Simulation summary

| crystal | case | functional | remark | result |
|---|---|---|---|---|
| the aqueous reaction Si(OH)3(OC(O)(CH3)) + H3PO4 → CH3COOH + Si(OH)3(OP(O)(OH)2) | undissociated molecules at 1 mol/L in pure water, no explicit solvent | r2SCAN-D4/SMD//B3LYP-D4 | checked against only a few measurements | ΔG$_{rxn}$ at 25 °C -16.3 kJ/mol |
| aqueous-phase reaction between NH$_{2}$OH and GeH$_{4}$ forming GeH$_{3}$(ONH$_{2}$) and H$_{2}$ | pure water as a continuum only, non-dissociated solutes at 1 mol/L | r2SCAN-D4/SMD//B3LYP-D4 | checked against only a few measurements | ΔG$_{rxn}$ at 25 °C 4.6 kJ/mol |
| aqueous HCl + Al(NH2)2(NH3)(NHAl(NH2)2(NH3)) reaction that gives AlCl(NH2)2(NH3) + Al(NH2)3(NH3) | undissociated molecules at 1 mol/L in pure water, no explicit solvent | LC-ωPBE-D3(BJ)/SMD//B3LYP-D4 | checked against only a few measurements | ΔG$_{rxn}$ at 25 °C -96.6 kJ/mol |
| aqueous-phase reaction between Si(OH)$_{3}$(OCH$_{3}$) and H$_{3}$PO$_{4}$ giving Si(OH)$_{3}$(OP(O)(OH)$_{2}$) and CH$_{3}$OH | pure water as a continuum only, non-dissociated solutes at 1 mol/L | PBE0-D3(BJ)/SMD//B3LYP-D4 | checked against only a few measurements | ΔG$_{rxn}$ at 25 °C -3.3 kJ/mol |
| the aqueous reaction HF + SiF3(CH2NH2) → CH3(NH2) + SiF4 | undissociated molecules at 1 mol/L in pure water, no explicit solvent | LC-ωPBE-D3(BJ)/SMD//B3LYP-D4 | checked against only a few measurements; the continuum hydrates HF too weakly | ΔG$_{rxn}$ at 25 °C -108.9 kJ/mol |
| aqueous-phase reaction between HF and Si(NH$_{2}$)(SiH$_{3}$)$_{2}$(NHSiH$_{3}$) forming SiH$_{3}$(NH$_{2}$) and SiF(NH$_{2}$)(SiH$_{3}$)$_{2}$ | pure water as a continuum only, non-dissociated solutes at 1 mol/L | r2SCAN-D4/SMD//B3LYP-D4 | checked against only a few measurements; the continuum hydrates HF too weakly | ΔG$_{rxn}$ at 25 °C -78.8 kJ/mol |
| the aqueous reaction Si(CH3)2(CH2Cl)(OSiH3) + HF → SiF(CH3)2(CH2Cl) + SiH3(OH) | undissociated molecules at 1 mol/L in pure water, no explicit solvent | DLPNO-CCSD(T)/CBS//B3LYP-D4 plus ωB97M-V/SMD solvation | checked against only a few measurements; the continuum hydrates HF too weakly | ΔG$_{rxn}$ at 25 °C -28.6 kJ/mol |
| transformation of Si(OH)$_{3}$(Ge(SiH$_{3}$)$_{3}$) into Si(OH)$_{4}$ and GeH(SiH$_{3}$)$_{3}$ by reaction with H$_{2}$O under aqueous conditions | pure water as a continuum only, non-dissociated solutes at 1 mol/L | ωB97M-V/C-PCM//B3LYP-D4 | checked against only a few measurements | ΔG$_{rxn}$ at 25 °C -103.2 kJ/mol |
| step SiF(NH$_{2}$)$_{2}$(N(SiH$_{3}$)$_{2}$) + H$_{2}$O$_{2}$ → SiF(NH$_{2}$)$_{2}$(OOH) + SiH$_{3}$(NHSiH$_{3}$) in aqueous medium | pure water as a continuum only, non-dissociated solutes at 1 mol/L | r2SCAN-D4/SMD//B3LYP-D4 | checked against only a few measurements | ΔG$_{rxn}$ at 25 °C -23.1 kJ/mol |
| H2O + AlCl2(PH2)(H2O) reaction yielding PH3 + AlCl2(OH)(H2O) in water | undissociated molecules at 1 mol/L in pure water, no explicit solvent | ωB97M-V/SMD//B3LYP-D4 | checked against only a few measurements | ΔG$_{rxn}$ at 25 °C -90.6 kJ/mol; change in electronic energy on reaction -73.3 kJ/mol |
| the aqueous reaction H2O + SiF3(CH2OH) → CH3OH + SiF3(OH) | undissociated molecules at 1 mol/L in pure water, no explicit solvent | ωB97M-V/SMD//B3LYP-D4 | checked against only a few measurements | ΔG$_{rxn}$ at 25 °C -110.1 kJ/mol; change in electronic energy on reaction -100.0 kJ/mol |
| conversion of H$_{3}$PO$_{4}$ and Cd(OH)(SH)(H$_{2}$O)$_{2}$ to P(O)(OH)$_{2}$(OCd(OH)(H$_{2}$O)$_{2}$) and H$_{2}$S in aqueous medium | pure water as a continuum only, non-dissociated solutes at 1 mol/L | PBE0-D3(BJ)/SMD//B3LYP-D4 | checked against only a few measurements | ΔG$_{rxn}$ at 25 °C -5.1 kJ/mol |
| the aqueous reaction HOCl + H15FOSi10 (SMILES O[Si]1(F)[SiH]2[SiH2][SiH]3[SiH2][SiH]([SiH2]2)[SiH2][SiH]1[SiH2]3) → HCl + H15FO2Si10 (SMILES O[Si]1(F)O[SiH]2[SiH2][SiH]3[SiH2][SiH]([SiH2]2)[SiH2][SiH]1[SiH2]3) | undissociated molecules at 1 mol/L in pure water, no explicit solvent | ωB97M-V/SMD//B3LYP-D4 | checked against only a few measurements | ΔG$_{rxn}$ at 25 °C -432.1 kJ/mol; change in electronic energy on reaction -437.3 kJ/mol |
| H2O2 + AlCl2(SbH2)(H2O) reaction yielding H2O + AlCl2(OSbH2)(H2O) in water | undissociated molecules at 1 mol/L in pure water, no explicit solvent | LC-ωPBE-D3(BJ)/SMD//B3LYP-D4 | checked against only a few measurements | ΔG$_{rxn}$ at 25 °C -434.1 kJ/mol |
| aqueous-phase reaction between NH$_{2}$OH and Ge(OH)$_{3}$(GeH$_{3}$) forming Ge(OH)$_{3}$(ONH$_{2}$) and GeH$_{4}$ | pure water as a continuum only, non-dissociated solutes at 1 mol/L | r2SCAN-D4/SMD//B3LYP-D4 | checked against only a few measurements | ΔG$_{rxn}$ at 25 °C 2.9 kJ/mol |
| HF + AlCl2(NH2)(H2O) reaction yielding NH3 + AlFCl2(H2O) in water | undissociated molecules at 1 mol/L in pure water, no explicit solvent | ωB97M-V/C-PCM//B3LYP-D4 | checked against only a few measurements | ΔG$_{rxn}$ at 25 °C -10.8 kJ/mol |
| aqueous-phase reaction between S(O)$_{2}$(OH)(OOH) and SiH$_{2}$(OH)(SiH$_{3}$) forming H$_{2}$SO$_{4}$ and SiH$_{2}$(OH)(OSiH$_{3}$) | pure water as a continuum only, non-dissociated solutes at 1 mol/L | DLPNO-CCSD(T)/CBS//B3LYP-D4 plus ωB97M-V/SMD solvation | checked against only a few measurements | ΔG$_{rxn}$ at 25 °C -566.6 kJ/mol |
| the aqueous reaction H3PO4 + Zr(OH)3(OZrF(OH)2) → ZrF(OH)2(OP(O)(OH)2) + Zr(OH)4 | undissociated molecules at 1 mol/L in pure water, no explicit solvent | ωB97M-V/SMD//B3LYP-D4 | checked against only a few measurements | ΔG$_{rxn}$ at 25 °C -12.9 kJ/mol; change in electronic energy on reaction -7.0 kJ/mol |
| aqueous reaction SiF3(CH=CH2) + H2O → CH2(=CH2) + SiF3(OH) | pure water as a continuum only, non-dissociated solutes at 1 mol/L | LC-ωPBE-D3(BJ)/SMD//B3LYP-D4 | checked against only a few measurements | ΔG$_{rxn}$ at 25 °C -87.1 kJ/mol |
| transformation of Si(OH)$_{3}$(OSiF$_{2}$(OH)) into SiF$_{2}$(OH)(OOH) and Si(OH)$_{4}$ by reaction with H$_{2}$O$_{2}$ under aqueous conditions | pure water as a continuum only, non-dissociated solutes at 1 mol/L | DLPNO-CCSD(T)/CBS//B3LYP-D4 plus ωB97M-V/SMD solvation | checked against only a few measurements | ΔG$_{rxn}$ at 25 °C 33.5 kJ/mol |
| aqueous reaction H14F2Si10 (SMILES F[Si]1(F)[SiH]2[SiH2][SiH]3[SiH2][SiH]([SiH2]2)[SiH2][SiH]1[SiH2]3) + NH2OH → H17F2NOSi10 (SMILES NO[Si](F)(F)[SiH]1[SiH2][SiH]2[SiH2][SiH2][SiH2][SiH]([SiH2]2)[SiH2]1) | pure water as a continuum only, non-dissociated solutes at 1 mol/L | LC-ωPBE-D3(BJ)/SMD//B3LYP-D4 | checked against only a few measurements | ΔG$_{rxn}$ at 25 °C -51.8 kJ/mol |
| the aqueous reaction H2O2 + Si(OH)3(OBF2) → BF2(OOH) + Si(OH)4 | undissociated molecules at 1 mol/L in pure water, no explicit solvent | ωB97M-V/C-PCM//B3LYP-D4 | checked against only a few measurements | ΔG$_{rxn}$ at 25 °C 13.9 kJ/mol |
| the aqueous reaction SiF3(SbH2) + H2O → SiF3(OH) + SbH3 | undissociated molecules at 1 mol/L in pure water, no explicit solvent | r2SCAN-D4/SMD//B3LYP-D4 | checked against only a few measurements | ΔG$_{rxn}$ at 25 °C -85.8 kJ/mol |
| the aqueous reaction HCl + Al(OH)2(AsH2)(H2O) → AsH3 + AlCl(OH)2(H2O) | undissociated molecules at 1 mol/L in pure water, no explicit solvent | DLPNO-CCSD(T)/CBS//B3LYP-D4 plus ωB97M-V/SMD solvation | checked against only a few measurements | ΔG$_{rxn}$ at 25 °C -122.3 kJ/mol |
| the aqueous reaction HOOCCOOH + Al(OH)2(NHAl(OH)2(H2O))(H2O) → Al(OH)2(OC(O)(C(O)(OH)))(H2O) + Al(OH)2(NH2)(H2O) | undissociated molecules at 1 mol/L in pure water, no explicit solvent | DLPNO-CCSD(T)/CBS//B3LYP-D4 plus ωB97M-V/SMD solvation | checked against only a few measurements | ΔG$_{rxn}$ at 25 °C -56.1 kJ/mol |
| aqueous-phase reaction between SiF(SiH$_{3}$)$_{3}$ and NH$_{2}$OH forming SiF(ONH$_{2}$)(SiH$_{3}$)$_{2}$ and SiH$_{4}$ | pure water as a continuum only, non-dissociated solutes at 1 mol/L | r2SCAN-D4/SMD//B3LYP-D4 | checked against only a few measurements | ΔG$_{rxn}$ at 25 °C -84.9 kJ/mol |
| aqueous-phase reaction between SiHF(SiH$_{3}$)$_{2}$ and HOCl forming HCl and SiF(OH)(SiH$_{3}$)$_{2}$ | pure water as a continuum only, non-dissociated solutes at 1 mol/L | LC-ωPBE-D3(BJ)/SMD//B3LYP-D4 | checked against only a few measurements | ΔG$_{rxn}$ at 25 °C -352.1 kJ/mol |
| the aqueous reaction CH3C(O)OOH + SiH(CH3)3 → CH3COOH + Si(OH)(CH3)3 | undissociated molecules at 1 mol/L in pure water, no explicit solvent | PBE0-D3(BJ)/SMD//B3LYP-D4 | checked against only a few measurements | ΔG$_{rxn}$ at 25 °C -429.4 kJ/mol |
| aqueous-phase reaction between HOCl and SiH(GeH$_{3}$)$_{3}$ forming HCl and Si(OH)(GeH$_{3}$)$_{3}$ | pure water as a continuum only, non-dissociated solutes at 1 mol/L | DLPNO-CCSD(T)/CBS//B3LYP-D4 plus ωB97M-V/SMD solvation | checked against only a few measurements | ΔG$_{rxn}$ at 25 °C -317.3 kJ/mol |
| aqueous-phase reaction between SiH$_{2}$F(SiH$_{3}$) and H$_{2}$O forming SiHF(OH)(SiH$_{3}$) and H$_{2}$ | pure water as a continuum only, non-dissociated solutes at 1 mol/L | r2SCAN-D4/SMD//B3LYP-D4 | checked against only a few measurements | ΔG$_{rxn}$ at 25 °C -86.4 kJ/mol |
| aqueous-phase reaction between HOCl and GeH(GeH$_{3}$)$_{3}$ forming HCl and GeH(GeH$_{3}$)$_{2}$(OGeH$_{3}$) | pure water as a continuum only, non-dissociated solutes at 1 mol/L | LC-ωPBE-D3(BJ)/SMD//B3LYP-D4 | checked against only a few measurements | ΔG$_{rxn}$ at 25 °C -252.5 kJ/mol |
| aqueous-phase reaction between H$_{3}$PO$_{4}$ and Si(OH)$_{3}$(OGeF$_{3}$) forming P(O)(OH)$_{2}$(OGeF$_{3}$) and Si(OH)$_{4}$ | pure water as a continuum only, non-dissociated solutes at 1 mol/L | ωB97M-V/SMD//B3LYP-D4 | checked against only a few measurements | ΔG$_{rxn}$ at 25 °C 16.5 kJ/mol; change in electronic energy on reaction 17.9 kJ/mol |